Computed values

AlGa3La3 (P-1), neutral Ga monovacancy (V_Ga) (next to 2 Ga), 28-atom supercell, elemental reference states by r2SCAN+D4+SOC (remark: doubtful: it includes the strain energy of another functional's geometry) => formation energy 2.35 eV
GaIr2Ta (P4/mmm), neutral H in an interstitial position (H_i), 32-atom supercell, elemental reference states by r2SCAN+SOC => formation energy 0.24 eV
CaSc2In9 (P4/mmm), neutral Ca interstitial, 24-atom cell, from the pure elements by GGA-PBEsol => formation energy 2.22 eV
InCa6O8 (Fm-3m), neutral Ca monovacancy (V_Ca), 30-atom supercell, elemental reference states by SevenNet-0 (machine-learned potential) => formation energy 8.55 eV
YAuGa6 (P4/mmm), neutral Y-on-Ga antisite (next to 5 Ga), 32-atom cell, from the pure elements by PET-OMat-S (machine-learned potential) => formation energy -0.28 eV
CoNaK2N6O12 (Fm-3), neutral Co-on-N antisite (Co_N), 44-atom supercell, elemental reference states by SCAN+rVV10 (remark: doubtful: it includes the strain energy of another functional's geometry) => formation energy 0.79 eV
SnGaAg2Sr (I4mm), neutral Sr monovacancy (V_Sr), 25-atom supercell, elemental reference states by r²SCAN => formation energy 3.56 eV
RuNiCu2Al4 (Amm2), neutral Ru vacancy, 32-atom cell, from the pure elements by AM05 (remark: doubtful: it includes the strain energy of another functional's geometry) => formation energy 1.57 eV
Na6S2O9 (I4/mmm), neutral O monovacancy (V_O) (6-fold site), 34-atom supercell, elemental reference states by r²SCAN => formation energy 5.57 eV
SnSc8Sb5 (I-4), neutral N in an interstitial position (N_i), 28-atom supercell, elemental reference states by GGA-PBEsol => formation energy -0.55 eV
PdPtSi (Pnma), neutral Si monovacancy (V_Si), 24-atom supercell, elemental reference states by r2SCAN+SOC (remark: doubtful: it includes the strain energy of another functional's geometry) => formation energy 2.68 eV
Ga6As5Sb (Pm), neutral Cu in an interstitial position (Cu_i), 48-atom supercell, elemental reference states by r2SCAN+D3(BJ)-ATM (remark: doubtful) => formation energy 2.00 eV
AlV15 (Pm-3m), neutral vanadium monovacancy (v_V) (site 3 of 4), supercell of 32 atoms, under aluminum-rich conditions by AM05 (remark: doubtful: it includes the strain energy of another functional's geometry) => formation energy 3.01 eV
ScAgTe2 (P-421m), neutral Ag vacancy, 32-atom cell, from the pure elements by r2SCAN+D3(BJ) => formation energy 0.56 eV
SiSn (Imm2), neutral Si monovacancy (V_Si) (site 4 of 5), supercell of 30 atoms, under tin-rich conditions by HSE (remark: doubtful: it includes the strain energy of another functional's geometry) => formation energy 2.42 eV
Z-phase CrNbN, neutral Nb monovacancy (V_Nb), 24-atom supercell, elemental reference states by AM05 (remark: doubtful: it includes the strain energy of another functional's geometry) => formation energy 3.47 eV
Ta2TiK3O9 (P-3m1), neutral O monovacancy (V_O) (next to 2 Ta), 30-atom supercell, elemental reference states by SevenNet-0 (machine-learned potential) => formation energy 0.51 eV
Bi3Ga3Zr10 (P-62m), neutral Zr monovacancy (V_Zr) (next to 2 Bi, 3 Ga and 10 Zr), 32-atom supercell, elemental reference states by GGA-PBEsol => formation energy 3.11 eV
AlCuRh14 (P4/mmm), neutral Cu-on-Rh antisite (Cu_Rh) (site 2 of 5), 32-atom supercell, elemental reference states by HSE (remark: doubtful: it includes the strain energy of another functional's geometry) => formation energy 0.64 eV
Mo3NbS2Se6 (P3m1), neutral S monovacancy (V_S) (site 1 of 2), 36-atom supercell, elemental reference states by r2SCAN+rVV10 => formation energy 3.59 eV
Y4N2S2Se (C2/m), neutral Se-on-S antisite (Se_S), 27-atom supercell, elemental reference states by r²SCAN => formation energy 0.40 eV
ZnCd2S2Se (Cm), neutral S monovacancy (V_S) (next to 4 Cd), 24-atom supercell, elemental reference states by PET-OMAD-S+D3(BJ) (machine-learned potential) => formation energy 2.36 eV
Cu3Si2 (R-3m), neutral Si monovacancy (V_Si), supercell of 35 atoms, under silicon-rich conditions by r²SCAN => formation energy -0.05 eV
HfCuKS3 (Cmcm), neutral Cu monovacancy (V_Cu), 36-atom supercell, elemental reference states by r2SCAN+rVV10 => formation energy 1.17 eV
K2CdSn (Cmcm), neutral Sn vacancy, 32-atom cell, from the pure elements by GGA-PBEsol (remark: doubtful) => formation energy 1.41 eV
Pt3SnS2Se6, neutral Se monovacancy (V_Se) (site 2 of 6) in a sheet, 36-atom supercell, elemental reference states by r2SCAN+D3(BJ) => formation energy 2.14 eV
Ta3Mo (P-1), neutral Mo vacancy, 32-atom cell, Ta-rich by HSE (remark: doubtful: it includes the strain energy of another functional's geometry) => formation energy 3.75 eV
AlCu3 (P63/mmc), neutral H in an interstitial position (H_i), supercell of 24 atoms, under aluminum-rich conditions by GGA-PBEsol => formation energy 0.37 eV
Hf3PTe3 (P21/m), neutral Te monovacancy (V_Te) (3-fold site), 28-atom supercell, elemental reference states by HSE (remark: doubtful: it includes the strain energy of another functional's geometry) => formation energy 3.14 eV
Sr2HfPtO6 (C2/m), neutral Sr vacancy, 30-atom cell, from the pure elements by r²SCAN => formation energy 8.23 eV
molybdenum tetrabromide (MoBr4) (C2/m), neutral Br monovacancy (V_Br) (site 1 of 3), supercell of 30 atoms, under molybdenum-rich conditions by r²SCAN (remark: doubtful: it includes the strain energy of another functional's geometry) => formation energy 1.38 eV
Mo4Hf2CN5 (C2), neutral Hf monovacancy (V_Hf), 36-atom supercell, elemental reference states by r²SCAN => formation energy 3.85 eV